| Crystal | Space group | System | Theory | Remark | Result |
|---|---|---|---|---|---|
| ordered Hf0.5Zr0.5O2 | Pc, no. 7 | carbon-titanium pair (CO–TiHf), polar orthorhombic phase, Hf and Zr in alternate (001) planes, charge -1, spin 1/2, on the O site with 2 Hf and 1 Zr at a mean 2.11 Å, about C1 symmetry, nucleus: Zr with 6 O at 2.03 to 2.32 Å and 1 C at 2.27 Å, 2.27 Å from the atom with the most spin | HSE | not checked against measurements; this charge is never the stable one | quadrupolar coupling constant of ⁹¹Zr 18.1 MHz; electric field gradient asymmetry parameter 0.76 |
| alpha-aluminium oxide | - | carbon interstitial (C_i), in its lowest form at each charge | DD-r2SCAN | a doubtful state; not checked against measurements | V_rel (q = -1, E_F = VBM) 12.1 Å³; relaxation volume ΔV_rel of the -1 charge state, Fermi energy at the conduction band edge 4.0 Å³ |
| CH3N(CH2)CH2CH2N* → CH2N(CH2)CH2CH2N* + H* on Co/Si-terminated CoSi2(110) | - | - | rev-vdW-DF2 | this method missed its lab check | forward barrier E_a,fwd, referenced to the adsorbed reactant 1.06 eV |
| N_O defect near the interface between amorphous HfO2 and the amorphous In2O3 beneath it | - | 2.3 Å into the amorphous In2O3 from interface 1 | r²SCAN | one site in one model; the glass itself may hold the carrier; includes a wider rearrangement of the stack; an unsure charge correction; its depth differs with its charge; the same calculation in HSE06 missed its lab check | +7/+5 CTL referenced to the VBM of amorphous In2O3 0.08 eV |
| wurtzite gallium(III) nitride | - | magnesium-manganese pair (MgGa–MnGa), charge +1, spin 1, about Cs symmetry, nucleus: Mg with 4 N at 2.02 to 2.14 Å, part of the defect, 3.19 Å from the atom with the most spin | HSE | the isotropic part lacks core polarization | ²⁵Mg principal hyperfine coupling constant of smallest magnitude -0.90 MHz; ²⁵Mg A-tensor eigenvalue ranked second by absolute value -0.92 MHz; largest-magnitude principal value of the ²⁵Mg hyperfine tensor -1.46 MHz |
| ferroelectric orthorhombic hafnium dioxide | - | strontium-tantalum pair (SrHf–TaHf), charge 0, spin 1/2, about C1 symmetry, nucleus: O with 1 O at 2.08 Å, 2 Hf at 2.08 Å and 1 Sr at 2.32 Å, with the most spin | HSE | this charge is never the stable one; the electron may be partly the host's own | isotropic hyperfine parameter a for ¹⁷O -54.8 MHz; ¹⁷O anisotropic hfi parameter (A∥ − a)/2 -97.0 MHz; nuclear quadrupole coupling constant of ¹⁷O -10.0 MHz; electric field gradient asymmetry parameter 0.39; Voronoi atomic spin population ρ 0.598 electrons; spin-up minus spin-down s occupation in the atom's PAW sphere 0.011 electrons |
| bixbyite indium sesquioxide | Ia-3, no. 206 | carbon-gallium pair (CO–GaIn), charge +3, spin 1/2, on the In site with 6 O at a mean 2.19 Å, about C1 symmetry, nucleus: O with 4 In at 2.13 to 2.34 Å, 2.13 Å from the atom with the most spin | r2SCAN on HSE06 geometries | probably depends on the cell's size | nuclear quadrupole coupling constant of ¹⁷O 3.16 MHz; Voronoi atomic spin population ρ 0.033 electrons |
| titanium mononitride | Fm-3m, no. 225 | decohesion at a (100) layer of copper atoms substituting for titanium, 2.79 Cu per nm² or 1 per 4 primitive cells of the plane, neutral cell, cut between atomic planes 2.12 Å apart, with Ti and N outermost on both sides | r²SCAN | not checked against measurements | change in the work of rigid separation from the pure host value, per copper atom -0.51 eV; critical cleavage stress σ_c for rigid separation 29.1 GPa; relative change in cohesive strength (peak traction) vs. the pure crystal -9.1 % |
| Ga2O3 in the amorphous state | - | Ga atom (bonded to 4 O at 1.82 to 1.87 Å) (the higher in coupling of 2 such), defect-free, quenched sample 8 | LAK on r2SCAN geometries | such values missed their lab check; a learned potential made the glass; the sign means little, as η is near 1 | ⁷¹Ga QCC (C_Q) 20.2 MHz |
| V_O defect in amorphous In-Ga oxide, In/Ga = 1/5 | - | - | HISS | a learned potential made the glass; not checked against measurements | site-to-site standard deviation of the +2/0 thermodynamic transition level, allowing any energy-lowering hop in each charge state 0.29 eV |
| SiO2-on-silicon system with (001) substrate orientation | - | O atom (bonded to 2 Si at 1.64 to 1.65 Å with an angle of 153°; 3.9 Å from the defect's centre; 0.3 Å into the Si from the interface) at a Si dangling bond (backed by three Si, a model of the Pb1 centre) with added S (charge 0; spin moment 1 μB; 0.3 Å into the Si from the interface) in a stack | PBEsol ΔSCF on HSE06 geometries | atoms' shifts narrowly missed their lab check; one small model of the interface; includes this model's interface dipole | initial-state component of the O 1s binding-energy shift, referenced to the average peak position inside the pristine a-SiO2 0.09 eV; total minus initial-state O 1s BE shift, both measured from the mean line inside the amorphous SiO2 with the defect absent -1.44 eV |
| intermediate of the gas-phase silylation Ir(Me-amd)(CO)2 + Si2H6 → Ir(SiH3)(CO)2 + SiH3N(C(CH3)(NCH3))(CH3) | - | singlet, whose only reacting bonds are the old Ir-N and the new Ir-Si; Me-amd: N,N'-dimethylacetamidinate | ωB97X-D3(BJ) | - | r(Si–N) for the bond made in the reaction 2.95 Å; Si-N MBO (bond formed on reaction) 0.03 |